crystal & symmetry & method & result \\
\hline
Ba-Rh compound Ba₅Rh₃ & P6₃/mcm & r2SCAN & ε_2^inter(0.5 eV) 10; ε_2^inter(0.75 eV) 18; ε_2^inter(1 eV) 31; ε_2^inter(1.25 eV) 28; ε_2^inter(1.5 eV) 25; ε_2^inter(2 eV) 17 \\
Y₆CTe₃S₂ & C2/m & r2SCAN & ε_2^inter(3 eV) 5.1; ε_2^inter(5 eV) 8.7 \\
Ta-Mo compound Ta₅Mo₃ & C2/m & r2SCAN & ε_2^inter(0.5 eV) 94; ε_2^inter(0.75 eV) 45; ε_2^inter(1 eV) 33; ε_2^inter(1.25 eV) 33; ε_2^inter(1.5 eV) 25; ε_2^inter(2 eV) 22 \\
Zr-Ta-Mn compound Zr₂TaMn & P4mm & r2SCAN & ε_2^inter(3 eV) 20; ε_2^inter(5 eV) 11 \\
Ti₄Sb₂AsP & P3̄m1 & r2SCAN & ε_2^inter(3 eV) 18; ε_2^inter(5 eV) 8.0 \\
La-Zn-In-Al compound LaZn₂InAl & I4̄m2 & r2SCAN & ε_2^inter(0.5 eV) 28; ε_2^inter(0.75 eV) 30; ε_2^inter(1 eV) 33; ε_2^inter(1.25 eV) 30; ε_2^inter(1.5 eV) 25; ε_2^inter(2 eV) 26 \\
La-Cu-In compound La₃Cu₂In₉ & Immm & r2SCAN & ε_2^inter(0.5 eV) 61; ε_2^inter(0.75 eV) 44; ε_2^inter(1 eV) 38; ε_2^inter(1.25 eV) 34; ε_2^inter(1.5 eV) 34; ε_2^inter(2 eV) 23 \\
nickel gallium phosphide (Ni₄GaP) & Pmc2₁ & r2SCAN & ε_2^inter(3 eV) 11; ε_2^inter(5 eV) 8.8 \\
strontium palladium indium silicide (Sr₂Pd₆InSi) & C2/m & r2SCAN & ε_2^inter(0.5 eV) 51; ε_2^inter(0.75 eV) 35; ε_2^inter(1 eV) 22; ε_2^inter(1.25 eV) 18; ε_2^inter(1.5 eV) 15; ε_2^inter(2 eV) 16 \\
Mg-Ga-Sn compound MgGaSn₂ & Cmmm & r2SCAN & ε_2^inter(0.5 eV) 91; ε_2^inter(0.75 eV) 88; ε_2^inter(1 eV) 60; ε_2^inter(1.25 eV) 49; ε_2^inter(1.5 eV) 34; ε_2^inter(2 eV) 17 \\
Zr-Mn compound Zr₃Mn & P4/mmm & r2SCAN & ε_2^inter(3 eV) 14; ε_2^inter(5 eV) 8.9 \\
strontium calcium fluoride (SrCa₂F) & Fd3̄m & r2SCAN+rVV10 & ε_2^inter(0.5 eV) 109; ε_2^inter(0.75 eV) 24; ε_2^inter(1 eV) 8.0; ε_2^inter(1.25 eV) 4.0; ε_2^inter(1.5 eV) 3.8; ε_2^inter(2 eV) 4.5 \\